Within RPBE on rescaled rev-vdW-DF2 geometries, W incorporated at one Si lattice site in the surface plane of NiSi(111) with mixed Ni–Si termination (indices refer to a cell with b < a < c) (remark: the same calculation in rev-vdW-DF2 missed its lab check on pure metals; a whole plane shifted sideways, so it may depend on the slab's size) is found to have a substitution energy (W taken from solid W, Si returned to solid Si) of 2.67 eV and a segregation energy (from the like site 4.9 Å deep, negative if this site is favored) of -0.19 eV.
Sb_Co in CoSi₂(111) (Si-terminated, site depth 3.8 Å) was studied in BEEF-vdW on rescaled rev-vdW-DF2 geometries (remark: the same calculation in rev-vdW-DF2 missed its lab check on pure metals; the thin clean slab is slightly more stable with its upper planes slid; metastable, as a structure with a displaced host atom lies lower), where its substitution energy (Sb taken from gaseous SbH3 minus 3/2 H2, Co returned to ferromagnetic solid Co) equals 2.39 eV.
Within r2SCAN+rVV10 on rescaled rev-vdW-DF2 geometries, As_Ta in Al₃Ta(110) (Al-terminated, site depth 4.0 Å) (optimized geometry has As off its nominal site) (remark: the same calculation in rev-vdW-DF2 missed its lab check on pure metals) is found to have a substitution energy (As taken from gaseous AsH3 minus 3/2 H2, Ta returned to solid Ta) of 2.00 eV.
the Si-terminated (112) slab of tetragonal MoSi₂ with P substituted at one Si site 2.5 Å below the surface was studied in rev-vdW-DF2 (remark: this method missed its lab check on pure metals), where its substitution energy (P taken from gaseous PH3 minus 3/2 H2, Si returned to solid Si) equals -0.34 eV and its segregation energy (from the like site 4.4 Å deep, negative if this site is favored) equals -0.02 eV.
iridium replacing one aluminum atom in the outermost layer of the (111) surface of Al₃Sc terminated by aluminum and scandium was studied in r2SCAN+rVV10 on rescaled rev-vdW-DF2 geometries (remark: the same calculation in rev-vdW-DF2 missed its lab check on pure metals), where its substitution energy (Ir taken from solid Ir, Al returned to solid Al) equals -0.55 eV and its segregation energy (from the like site 4.9 Å deep, negative if this site is favored) equals 0.50 eV.
As in place of one Al atom in the top plane of the Al-terminated γ-TiAl(110) surface (indices of the four-atom cell) was studied in r2SCAN+rVV10 on rescaled rev-vdW-DF2 geometries (remark: the same calculation in rev-vdW-DF2 missed its lab check on pure metals; the slab may have a lower magnetic state), where its substitution energy (As taken from gaseous AsH3 minus 3/2 H2, Al returned to solid Al) equals -1.92 eV and its segregation energy (from the like site 5.5 Å deep, negative if this site is favored) equals -0.93 eV.
the Co_Ir substitutional defect in the outermost plane of the stepped Ir(211) facet was studied in RPBE on rescaled rev-vdW-DF2 geometries (remark: the same calculation in rev-vdW-DF2 missed its lab check on pure metals), where its substitution energy (Co taken from ferromagnetic solid Co, Ir returned to solid Ir) equals -0.13 eV and its segregation energy (from the like site 4.6 Å deep, negative if this site is favored) equals -0.24 eV.
Within RPBE on rescaled rev-vdW-DF2 geometries, substitutional P at a site 5.4 Å below the Cu(100) surface (remark: the same calculation in rev-vdW-DF2 missed its lab check on pure metals) is found to have a substitution energy (P taken from gaseous PH3 minus 3/2 H2, Cu returned to solid Cu) of 0.28 eV.